LDA + Landauer transport predicts that Mn at the grain boundary of a Σ5 (001) twist bicrystal of fcc Ir (substitutional (Ir replaced), solute loading 2.71 atoms per nm²) (remark: the same calculation in r2SCAN missed its lab check on pure metals' clean boundaries; what a magnetic solute adds depends strongly on the functional; may not be converged) has a change in specific resistance relative to the clean grain boundary of 0.123 fΩ m², an AR of 0.720 fΩ m², a ⟨R⟩, average electron reflection probability of 59.6 % and an area-normalised Landauer conductance, G/A of 0.8273 ×10¹⁵ S/m².
PBEsol + Landauer transport predicts that Ni at the Σ5 (210)[001] symmetric tilt boundary in body-centred cubic Mo (substitutional (Mo replaced), solute loading 1.13 atoms per nm²) (remark: the same calculation in r2SCAN missed its lab check on pure metals' clean boundaries; may not be converged) has a change in specific resistance relative to the clean grain boundary of -0.040 fΩ m², an AR of 0.868 fΩ m², a ⟨R⟩, average electron reflection probability of 52.1 % and an area-normalised Landauer conductance, G/A of 0.6000 ×10¹⁵ S/m².